HSE06 run on Hf4ZrN4 [I4/m], W substituting for Hf, 1 in 16 finished: density of electronic states g(E) within roughly 0.4 eV on either side of the Fermi level = 0.318 states/eV per atom
HSE06+D3(BJ) run on VSn2TaTe2Se6 [Pm] finished: calculated electronic band gap = 0.00 eV
PBEsol run on GaTaO4 [Pnc2], neutral Ga vacancy (VGa), 24-atom simulation cell, with respect to the elemental phases (remark: doubtful: the cell isn't fully relaxed) finished: E_f = 9.41 eV
PBEsol run on Ir2Cu3Al3(11-20) surface [P3m1], 6.2 Å slab finished: calculated electronic band gap = 0.00 eV
PBEsol+D3(BJ) run on Sn3Si4C3 [P1], neutral O at an interstitial site (O_i), simulation box of 30 atoms finished: density of electronic states g(E) within roughly 0.4 eV on either side of the Fermi level = 0.173 states/eV per atom
PBEsol run on HfGeO4 [P21212], (010) surface, 10.0 Å film finished: calculated electronic band gap = 2.88 eV
PBEsol run on A15 Nb3Pt, Rh at the Pt position (RhPt), 1 of 8 replaced finished: density of electronic states g(E) within roughly 0.4 eV on either side of the Fermi level = 1.081 states/eV per atom
r²SCAN run on Na2FeSe2 [Ibam], neutral Na vacancy, 30-atom cell (remark: not the ground state) finished: total magnetic moment per cell = 25 μ_B, highest spin moment of any atom = 3.574 μ_B
SevenNet-l3i5 (machine-learned potential) run on MnFePtNi9 [Amm2] finished: bulk modulus B = 201 GPa
PBEsol run on Sn5HgSe6 [C2/m], neutral Sn vacancy (VSn) (site 3 of 3), 36-atom simulation cell, with respect to the elemental phases finished: E_f = 0.74 eV
MACE-MPA-0 (machine-learned potential) run on MgCd2ZnO4 [Cmmm] finished: average volume per atom = 12.3 Å^3/atom
r²SCAN run on CdCo2F6 [P-31m], Al substituting for Co, 1 in 6 finished: total magnetic moment per cell = 14.07 μ_B, highest spin moment of any atom = 2.604 μ_B
PBEsol run on Nb2Mn3Rh [P63/mmc] finished: density of electronic states g(E) within roughly 0.4 eV on either side of the Fermi level = 1.103 states/eV per atom
r2SCAN+SOC run on TaWN2(110) surface [Cmc21], 12.2 Å slab (remark: doubtful: it includes the strain energy of another functional's geometry) finished: surface formation energy = 2.31 J/m^2
HSEsol run on Ti3Sn [Cmcm], (010) surface, 5.2 Å film (remark: doubtful: it includes the strain energy of another functional's geometry) finished: surface formation energy = 1.91 J/m^2
HSE06 run on ordered AlP0.75As0.25 [P-4m2], Sn at the Al position (SnAl) (next to 4 P), 1 of 16 replaced (remark: doubtful) finished: substitution energy E_sub = 2.42 eV